Calculated properties

crystal, space group, case, theory, remark, result
a-Al2O3 (7.2 OH/nm²), -, "reaction triazole → C2H2N3* + H* (by N-H scission; triazole = 1,2,4-triazole), supercell area 1.11 nm², p_gas = 10 Pa", transition-state theory on optB88-vdW//r2SCAN+rVV10, "r2SCAN+rVV10 missed its lab check on sticking probabilities; includes a surface proton's move; one patch of a glass that a learned potential made; other bonds change too; the product can fall back, so it assumes a further step that takes 1 s; the slab has a lower form; with estimated vibrations", "log₁₀ of the net reaction rate per surface site (s⁻¹) at 150 °C, side reactions ignored -6.8; log₁₀ of the net reaction rate per surface site (s⁻¹) at 250 °C, side reactions ignored -5.8; log₁₀ of the net reaction rate per surface site (s⁻¹) at 350 °C, side reactions ignored -6.8; log₁₀ of the net reaction rate per surface site (s⁻¹) at 450 °C, side reactions ignored -7.8"
GaAs, F-43m, "Fe on Ga's site at the As core of the 90° Shockley partial, Burgers vector 1/6⟨112⟩, line along ⟨110⟩, glide plane (111), core structure: glide set, with the double-period reconstruction, one defect per 16.0 Å of line", r²SCAN, "this method missed its lab check in Si; includes the potential of a charged line, which depends on the cell", binding energy to the dislocation (positive = attractive) at a Fermi level 0.2 eV above the VBM 0.46 eV; binding energy to the dislocation (positive = attractive) at a Fermi level 0.82 eV above the VBM 0.75 eV
clean TiN(100), -, "tricarbonyl(1,3-cyclohexadiene)ruthenium adsorbed on a full inhibitor layer of acetic acid (bound by AcOH → C2H3O2* + ½ H2; 5.6 per nm²), less one molecule per cell,, 1.78 nm² supercell", transition-state theory on r2SCAN+rVV10, not checked against measurements; with estimated vibrations, "activation energy for molecular desorption from the Arrhenius equation at 250 °C 1.27 eV; log₁₀ of the Arrhenius prefactor for desorption of the intact molecule, in s⁻¹, at 250 °C 19.8; log10 of the rate coefficient for molecular desorption in s⁻¹ at 150 °C 4.6; log10 of the rate coefficient for molecular desorption in s⁻¹ at 250 °C 7.5; log10 of the rate coefficient for molecular desorption in s⁻¹ at 350 °C 9.5"
hexagonal lanthanum sesquioxide, -, "point defect C_O, ground-state configuration in each charge state", HSE, the supercell may bias an open shell's anisotropy; not checked against measurements, "CTL (-1/-2) referenced to the valence band edge, cell volume changed hydrostatically by -1.5% 3.679 eV; CTL (-1/-2) referenced to the valence band edge, cell volume changed hydrostatically by +1.5% 3.600 eV; thermodynamic transition level ε(-1/-2) relative to the valence band maximum under -2% biaxial strain in the (001) plane 3.644 eV; thermodynamic transition level ε(-1/-2) relative to the valence band maximum under +2% biaxial strain in the (001) plane 3.513 eV; thermodynamic transition level (-1/-2) relative to the valence band maximum, uniaxial stress along [100] giving -1% strain, energetically preferred orientation 3.616 eV; thermodynamic transition level (-1/-2) relative to the valence band maximum, uniaxial stress along [100] giving +1% strain, energetically preferred orientation 3.627 eV"
gaseous Hf(C5H5)3, -, "from the crystal with space group P63/m, 2 formula units per primitive cell", rev-vdW-DF2, -, dipole moment 0.05 D; d_avg(Hf–C) 2.554 Å
cobalt disilicide, -, "(2 2 1) surface, CaF₂ structure, non-reconstructed, cut off-axis from (111), complete Si–Co–Si sandwich atop each terrace, step-edge termination with the third lowest PBEsol energy midway between the Si-rich and Co-rich limits, fewest neighbors on Co (4), 1 fewer Si per edge repeat than bulk and terraces account for", GGA-PBEsol, not checked against measurements, electron work function 4.72 eV
gas-phase reaction CH3Br → CH2Br + H, -, -, ωB97M(2)//PBE0-D3(BJ), -, BDE_298 422.5 kJ mol⁻¹
a-SiO2 (4.1 OH/nm²), -, "O atom (in a molecule with no bond to the surface; bonded to C and Si) of intact adsorbed SiPh(OMe)3, at a coverage of 0.69/nm²", PBEsol ΔSCF on r2SCAN+rVV10 geometries, "its lab check passed, but had no case like this; one small patch, and a learned potential made the glass; the surface is metastable, as it has a lower form", O 1s XPS binding energy referred to the vacuum level of the surface before adsorption and calibrated to a single measured peak 538.05 eV; O 1s CLS relative to the substrate component -0.11 eV
gaseous SeH(OiPr), -, name: hydrido(isopropoxo)selenium, CCSD(T)//ωB97X-D3(BJ), not checked against measurements; the ion is at best metastable, adiabatic ionization energy 8.47 eV
elemental silicon-I, -, point defect La_Si, r2SCAN with HSE06 band edges, not converged with the cell's size; less sure for a partly filled d or f shell; a charge may not be stable; this method missed its lab check, (+1/0) defect level above the top of the valence band 0.60 eV; (+1/0) defect level below the bottom of the conduction band 0.54 eV; (0/−1) defect level above the top of the valence band 0.83 eV; (0/−1) defect level below the bottom of the conduction band 0.31 eV
polar Pca2₁ phase of Hf0.5Zr0.5O2 with 3.12 cat.% Ca and compensating vacancies on 1.56% of O sites, -, "-1% biaxially strained (001) film, disorder represented by a single Zr16Hf15CaO63 SQS, concerted polarization flip via Pbcm as the oxygens pass between cations from one side of their plane to the other", GGA-PBEsol, not checked against measurements, "ferroelectric switching barrier 147.6 meV per formula unit; reaction energy of polarization switching, E_final − E_initial, without dopant rearrangement 0.7 meV per formula unit; P_s along c (ΔP/2) 65.3 μC/cm²"
hydroxyl-covered monoclinic HfO2(-111) with OH densities of 2.3 nm⁻² (terminal) and 2.3 nm⁻² (bridging), -, "O atom (in Cl2HHfO; bonded to H and Hf, and to Hf of the surface) of the adsorbed product of the step O-HfCl3* + H2O → O-HfCl2(OH)* + HCl (earlier: HfCl4 binds at O-H and loses Cl as HCl), at a coverage of 0.76/nm²", r2SCAN ΔSCF on r2SCAN+rVV10 geometries, "its lab check passed, but had no case like this; the product may have lower forms", "O 1s XPS binding energy referred to the vacuum level of the surface before adsorption and calibrated to a single measured peak 536.90 eV; O 1s CLS relative to the substrate component 1.70 eV; O 1s core-level shift excluding final-state screening, relative to the same line of the substrate 0.66 eV; final-state contribution to the O 1s core-level shift relative to the substrate peak 1.04 eV"